Calculated properties

We ran rev-vdW-DF2 on the reaction Rh(cod)(Cp)* → Rh(cyclo[CCH2CH2CHCHCH2CH2CH])(Cp)* + H* on Rh(211) precovered with 1.1 (Cp) per nm² (1.78 nm² cell, cod: 1,5-cyclooctadiene) (remark: this method missed its lab check on clean surfaces' barriers) and found that its energy of the transition state relative to the gas-phase reactant is -1.92 eV and its energy of the transition state less that on the clean surface, both relative to the gas is 0.91 eV.
We ran PBEsol ΔSCF on r²SCAN+rVV10 geometries on a surface O atom (bonded to Hf, and to Si of the adsorbate; accepting an H bond from O; 0.3 Å below the adsorbate-free surface's top heavy atom) beside the adsorbed product of the step O-H* + SiH2(NEt2)2 → O-SiH2(NEt2)* + HNEt2 on hydroxylated m-HfO2(-111) termination (per nm²: 2.3 terminal OH, 2.3 μ-OH, 2.3 H2O) (at a coverage of 0.76/nm²) (remark: its lab check passed, but had no case like this; the product may have lower forms) and found that its core-level O 1s binding energy (from the vacuum level of the adsorbate-free surface, calibrated to one measured line) is 535.63 eV and its core-level O 1s binding-energy shift (relative to the substrate's own line) is 0.75 eV.
We ran optB88-vdW on rev-vdW-DF2 geometries on an ordered monolayer of the thiol C12H26S (R-SH → RS* + ½ H2, R = dodecyl) on clean ruthenium (10-10) surface (molecules packed at 3.49 per nm², 2 to a cell) (remark: this kind of calculation missed its lab check; such changes were mostly too negative; noisy by about 0.05 eV) and found that its change in work function on coating is -1.38 eV.
When a single interstitial Ag atom in a-La2O3 (mean over the most stable site of each cell) is calculated with DD-PBE0 on r²SCAN geometries (remark: not checked against measurements; a learned potential made the glass), the transition level above valence band (+1/-1) is 3.25 eV.
We ran r2SCAN meta-GGA on an O atom (bonded to 2 In and 2 Zn; 3.09 Å from the defect) at interstitial H (charge -1; as H on metal; nearest metals In at 1.8 Å, In at 1.9 Å, Zn at 2.7 Å, Zn at 3.4 Å and In at 3.4 Å) in amorphous phase of In-Ga-Zn-O with 5:1:3 cation stoichiometry (remark: such values missed their lab check; a learned potential made the glass; usually not the lowest form at this charge; includes a lasting rearrangement of the glass) and found that its quadrupole coupling C_Q of ¹⁷O is 2.78 MHz and its field-gradient asymmetry η is 0.75.
When the F-43m GaSb host with calcium incorporated at 3.12% of the gallium lattice positions (5.5×10²⁰ cm⁻³) (neutral-dopant supercell, cell held at the pristine r2SCAN+rVV10 lattice, point symmetry 3m at the site, spin-orbit coupling omitted) is calculated with r2SCAN meta-GGA (remark: not checked against measurements; another form is close in energy, and other methods may prefer it), the Fermi level below the valence band edge (undoped host with as many holes in rigid bands) is 0.254 eV and the density of states at the Fermi level (undoped host with as many holes in rigid bands) is 3.4e+21 per eV per cm³.
We ran finite-field PBEsol on those unreacted O-H bonds that were held in place (3 per cell) around the step O-SiMe3* + AlMe3 → O-AlMe2* + SiMe4 (earlier: SiMe3(NMe2) binds at O-H and loses NMe2 as HNMe2) on low-cristobalite SiO2(101) (single-silanol coverage: 4.9 nm⁻²) (1.6 nm² supercell) (remark: not checked against measurements; each bond is taken as a local mode) and found that its summed infrared intensity of their stretches (before the step, field normal to the surface) is 24 km/mol.
We ran optB88-vdW//rev-vdW-DF2 on the elementary step MoCl5* → MoCl4* + Cl* on the Cl-precovered (7.4 per nm²) Si-terminated Mo3Si(110) surface (1.35 nm² surface supercell) (remark: the same calculation in rev-vdW-DF2 missed its lab check on clean surfaces' barriers; the layer rearranges into a higher form than its reference, and a lower one may exist; it binds differently on the clean surface) and found that its energy of the transition state less that on the clean surface, both relative to the gas is 3.65 eV.